Calculated properties

B2GP-PLYP-D3(BJ)//ωB97X-D3(BJ) gives I⁻ production by DEA to gas-phase SiClI3 with SiClI2 as the neutral fragment (remark: not checked against measurements) a thermochemical reaction threshold ΔE(0 K) of -0.03 eV.
PBEsol ΔSCF on HSE06 geometries predicts that a Si atom (bonded to 4 O at 1.59 to 1.63 Å; 2.4 Å into the amorphous SiO2 from the Si/SiO2 interface at the channel's upper face) in a stack of HfO2/SiO2 bilayer on (110) silicon (remark: atoms' shifts narrowly missed their lab check; one small model of the interface; the frozen core made Si's shifts 12% too large in test molecules; includes this model's interface dipole) has a Si 2p binding energy shift relative to the average inside the Si layer of 3.34 eV, a ΔEB(Si 2p, initial state) relative to the Si interior mean of 1.44 eV and a Si 2p final-state shift vs. the mean BE inside the Si layer of 1.90 eV.
r²SCAN with half a core hole predicts that an O atom (neighbours In at 2.17 Å (which has 5 O), In at 2.17 Å (5 O), In at 2.19 Å (6 O), In at 2.31 Å (6 O)) in amorphous InGaO_x (In/Ga = 1/1) (sample 4, generated by quenching, no defect introduced, smeared by 1 eV, energy axis anchored to the peak position measured for ZnO) (remark: such values missed their lab check; a learned potential made the glass) has an O K-edge onset energy (σ = 0.25 Mb) of 531.37 eV, a center of gravity of the O K-edge absorption from 528 to 548 eV of 538.42 eV, an O K-edge XANES peak energy (peak 1 of 2) of 532.9 eV and an O K-edge absorption peak energy (2nd of 2 peaks) of 539.8 eV.
HSE06 ΔSCF on r²SCAN+rVV10 geometries gives an Al atom (in C2H6Al; bonded to 2 C, and to Si of the surface) of reacted AlHMe2 (inserted into a surface Si-Si bond) on silicon (100) surface in the 2×1 reconstruction with one hydrogen atom bonded to each dimer atom (surface concentration Γ = 0.85 nm⁻²) (remark: not checked against measurements; other products may be lower) a core-level Al 2p3/2 binding-energy shift (relative to Al bonded to H and 2 C in gaseous AlHMe2) of -2.20 eV.
harmonic transition-state theory on RPBE//rev-vdW-DF2 predicts that CH3C(CH2)CH3 ligand transfer from adsorbed Ti(CH3C(CH2)CH3)(CH3)Cl2 to the Al-terminated γ-TiAl(110) surface to leave adsorbed Ti(CH3)Cl2 (remark: may include the slab's own magnetism; no saddle, as the path falls straight to the products) has a base-10 logarithm of the per-site reverse rate constant in s⁻¹ at 300 °C and unit coverages of 6.0.
RPBE//rev-vdW-DF2 predicts that adsorbed SiClCH3 on Si-terminated TaSi2(10-12) (remark: the same calculation in rev-vdW-DF2 missed its lab check) has a formation energy relative to CH4(g), SiH4(g), HCl(g) and H2(g) of -0.46 eV.
CCSD(T)//ωB97X-D3(BJ) predicts that the gas-phase ion-pair formation e⁻ + AsH2(OiPr) → AsH2⁻ + OiPr⁺ (rearranged) + e⁻ (remark: not checked against measurements) has a thermochemical reaction threshold ΔE(0 K) of 7.36 eV.
r2SCAN gives SnO2 (P42/mnm) heavily doped with Mo to 1.1×10²¹ cm⁻³ (4.17% substitution of Sn) (non-SOC calculation, ordered array of neutral impurities, host at its undoped r2SCAN lattice constants) (remark: not checked against measurements; dopant states pin the Fermi level, so the carrier count is an estimate) a Fermi energy measured from the bottom of the conduction band for rigid filling of the undoped host bands with as many electrons of 0.286 eV and a DOS(EF) of the pristine host under equivalent rigid-band electron doping of 4.6e+20 per eV per cm³.
ωB97M-V//ωB97X-D3(BJ) gives the gas-phase reaction Ru(chd)(CO)2 + Si(OH)(CH3)(OSiH3)2 → RuH(OSi(CH3)(OSiH3)2)(chd)(CO)2 (second reactant: a molecular model of a silanol beside a methyl; surface modeled: a low-k organosilicate; chd: 1,3-cyclohexadiene) an Eckart tunnelling factor κ at 100 °C for the highest TS of 2.6, an Eckart tunnelling factor κ at 200 °C for the highest TS of 1.8, an Eckart tunnelling factor κ at 300 °C for the highest TS of 1.5 and an Eckart tunnelling factor κ at 400 °C for the highest TS of 1.3.
ωB97M-V/SMD//B3LYP-D4 gives the transition state in the aqueous cleavage of the Si-Si bond of SiH2(OH)-SiH2CH3 (a cluster model of carbon-doped silicon) by water (3 further explicit waters, in pure water, direct path with no adduct; at this point: Si-O forms, Si-Si breaks and 4 H transfers) a Si-Si Wiberg bond order (bond to the leaving group) of 0.24, a central Si atomic charge (IAO) of 1.31 e, an IAO atomic charge on the departing Si atom of 0.02 e and a WBI of the forming Si–O bond of 0.64.
transition-state theory on r²SCAN+rVV10 predicts that tetrakis(dimethylamido)hafnium adsorbed on a full inhibitor layer of (dimethylamino)trimethylsilane (bound by SiMe3(NMe2) + H* → SiC3H9* + C2H7N; 2.5 per nm²) on OH-terminated amorphous HfO2 (6.7 OH nm⁻²) (surface cell area 1.19 nm²) (remark: not checked against measurements; one patch of a glass that a learned potential made; with estimated vibrations) has an Arrhenius activation energy of molecular desorption at 250 °C of 0.83 eV, a log10(A_des / s⁻¹) for molecular desorption at 250 °C of 19.1, a log10[k_des,mol (s⁻¹)] at 150 °C of 9.2, a log10[k_des,mol (s⁻¹)] at 250 °C of 11.1 and a log10[k_des,mol (s⁻¹)] at 350 °C of 12.4.
r2SCAN predicts that P-for-Si substitution at the (011) twin boundary of C54-TiSi2 (0.88 solutes/nm², a < b < c setting) (remark: not checked against measurements; the solute's site lies off the boundary plane) has a minimum E_seg with respect to an equivalent bulk TiSi2 site (negative if bound) of 0.03 eV.